First-principles data

rev-vdW-DF2//r2SCAN+rVV10 gives the reaction AlEt3 → C6H14Al* + H* (by C-H scission; AlEt3 = triethylaluminium) at a full inhibitor layer of aniline (bound by aniline → C6H6N* + ½ H2; 2.7 per nm²) on bare W(110) (1.48 nm² cell) (remark: not checked against measurements; an unconfirmed saddle; the inhibitors move aside, over an unknown barrier) a transition-state energy (relative to the separated reactants) of 0.43 eV, an activation barrier (from the adsorbed state) of 1.56 eV and a shift of the transition-state energy by the inhibitor (inhibited less uninhibited surface, each at its best site) of 2.35 eV.

rev-vdW-DF2//r2SCAN+rVV10 predicts that the reaction Hf(NMe2)4 → C8H23HfN4* + H* (by C-H scission; Hf(NMe2)4 = tetrakis(dimethylamido)hafnium) at a full inhibitor layer of butylsilane (bound by SiH3(nBu) → SiC4H10* + H2; 6.3 per nm²), less one molecule per cell, on clean (0001) facet of Ru (simulation cell cross-section 1.57 nm²) (remark: not checked against measurements; a surface atom is drawn up, over an unknown barrier; from a constrained structure, not a true saddle; the reference layer relaxed to a lower form) has a transition-state energy (relative to the separated reactants) of 5.42 eV, an activation barrier (from the adsorbed state) of 5.97 eV and a shift of the transition-state energy by the inhibitor (inhibited less uninhibited surface, each at its best site) of 8.26 eV.

transition-state theory on r2SCAN+rVV10 gives trimethylgallium adsorbed on a full inhibitor layer of butanethiol (bound by BuSH + OH* → C4H9S* + H2O; 3.3 per nm²), less one molecule per cell, on a-HfO2 with a surface OH coverage of 6.7 per nm² (surface cell area 1.19 nm², p = 10 Pa) (remark: not checked against measurements; one patch of a glass that a learned potential made; with estimated vibrations) a log10 of the equilibrium fractional coverage by the intact molecule, ignoring reactions (250 °C) of -5.5.

transition-state theory on optB88-vdW//r2SCAN+rVV10 gives dicarbonyl(cyclopentadienyl)cobalt adsorbed on a full inhibitor layer of acetylacetone (enol) (bound by Hacac → C5H7O2* + ½ H2; 2.7 per nm²), less one molecule per cell, on clean (111) facet of Cu (surface cell area 1.48 nm², p = 10 Pa) (remark: not checked against measurements; the inhibitors move aside, over an unknown barrier; with estimated vibrations) a log10 of the equilibrium fractional coverage by the intact molecule, ignoring reactions (250 °C) of -3.7.